Formula & Symmetry & Functional & Result \\
\hline
Cs3Mg2SnCl9 & P-3m1, #164 & HSE06 hybrid DFT & computed bandgap energy 4.00 eV \\
Cu2MgSnTe4 & P-42m & r2SCAN+rVV10 & bulk modulus K 50 GPa \\
MgNi2IrB & P4/mmm, #123 & r2SCAN meta-GGA & ωp 1.49 eV; r.m.s. Fermi speed 3.27 ×10⁵ m/s; product of resistivity and mean free path 80.3 ×10⁻¹⁶ Ω m²; plasma frequency along the direction where it is lowest 1.48 eV; ħω_p (max) 1.50 eV; resistivity–mean free path product along the best axis 71.9 ×10⁻¹⁶ Ω m² \\
Sc6S5 & C2/m, #12 & HSE06 hybrid DFT & computed bandgap energy 0.00 eV \\
Ca3Fe2O6 & I4/mmm, #139 & r2SCAN+U & modulus of rigidity (G) 55.5 GPa; tensile modulus 146 GPa; negative ratio of transverse to axial strain 0.32; calculated density 3.97 g cm⁻³; modulus of hydrostatic compression 133 GPa; universal anisotropic index 1.8 \\
Sc4Pd2CuGa & R-3m, #166 & r2SCAN meta-GGA & real dielectric function ε1(633 nm) -1.7; imaginary part of the dielectric function at 633 nm 7.9 \\
La2PdZn4Al3 & P-4m2, #115 & r2SCAN meta-GGA & electron occupation of the 3d subshell per zinc atom 9.9; centroid of the occupied Zn 3d PDOS (EF = 0) -7.46 eV; electron occupation of the 3p subshell per aluminum atom 2.8; centroid of the occupied Al 3p PDOS (EF = 0) -2.39 eV \\
Y5RuAg4 & P4/mmm, #123 & r2SCAN meta-GGA & average atomic basin volume of yttrium from Bader analysis 16.6 Å^3; average atomic basin volume of ruthenium from Bader analysis 28.4 Å^3; average atomic basin volume of silver from Bader analysis 29.5 Å^3 \\
Y2CoZn & P4/mmm, #123 & r2SCAN meta-GGA & computed bandgap energy 0.00 eV \\
C12H14Cl2Te & P-1, #2 & r2SCAN+rVV10 & convex hull distance ΔE_hull 174 meV atom⁻¹; cohesive energy per atom 4.55 eV per atom; calculated density 1.81 g cm⁻³; SOC-corrected formation energy -0.050 eV per atom \\
AcGaTiO5 & C2/c, #15 & r2SCAN meta-GGA & electron m* at 3° relative to the c axis 0.81 m₀; me* at 3° from the (100) plane normal 2.9 m₀; electron effective mass me* along the b direction 3.4 m₀ \\
AgCdGaTe3 & Cm, #8 & r2SCAN+rVV10 & slope of Eg versus pressure 49.8 meV/GPa; computed hydrostatic deformation potential of the gap (dE_g/dlnV) -2.29 eV; computed aV (lowest direct gap) -2.29 eV; modulus of hydrostatic compression 46.1 GPa \\